Calculated properties

Hg2HfB (P-3m1) was studied in DFT (r2SCAN), where its computed band gap equals 0.00 eV.
Within r²SCAN+rVV10, La2Th3N5 (I4/mmm) is found to have a computed band gap of 0.00 eV.